optB88-vdW//r²SCAN+rVV10 predicts that MoCl5 adsorbed on a full inhibitor layer of acetic acid (bound by AcOH + OH* → C2H3O2* + H2O; 3.4 per nm²) on amorphous SiO$_{2}$ with 4.1×10¹⁴ OH/cm² (1.45 nm² periodic slab model) (remark: not checked against measurements; one patch of a glass that a learned potential made; the slab has a lower form) has a molecular adsorption energy (negative if bound) of -1.22 eV. r2SCAN predicts that an O atom (bonded to 2 Ga; to 1 In and 2 Ga without the defect; 2.68 Å from the defect) at an O vacancy holding one H (charge -1; as H on metal; the missing O was bonded to 2 In, 1 Ga and 1 Zn; nearest metals Zn at 1.6 Å, Ga at 2.2 Å, In at 2.4 Å, Ga at 3.1 Å and In at 3.3 Å) in amorphous InGaZnO4 (remark: such values missed their lab check; a learned potential made the glass; metals trap two of the electrons, and in HSE06 such forms are almost never as stable as charge +1; the sign means little, as η is near 1) has a C_Q(¹⁷O) of -4.70 MHz and an asymmetry parameter η of the electric field gradient tensor of 0.93.